Calculated properties

Compound; Space group; System; Theory; Remark; Result
Cu21SiGe2; Immm, no. 71; -; vdW-DF2; doubtful: it includes the strain energy of another functional's geometry; formation energy referenced to the Fm-3m phases of Cu7Si and Cu7Ge -0.381 meV atom⁻¹
PdTeI2; -; S_I defect (2-fold site) in a sheet, 6.25% S; rSCAN; doubtful; work function φ 6.11 eV